Computed values

formula  symmetry  system  functional  sub-direct-gap refractive index at 1550 nm calculated with the HSE06 hybrid functional  optical birefringence at λ = 1550 nm calculated from HSE06 bands (provided ħω is below the direct bandgap)
trigonal Hf2ZrSe6  P-3m1  wavelength: 1550  HSE06 with independent particles, at 1550 nm  3.05  0.506